Compound & Symmetry & Case & Functional & Reciprocal of the direction-averaged inverse hole effective mass [m0] \\
\hline
Hg$_2$Te$_3$Zn & No. 5 & uniaxial strain ∥ [100]: +1%, transverse dimensions constant & r2SCAN+SOC & 0.511 \\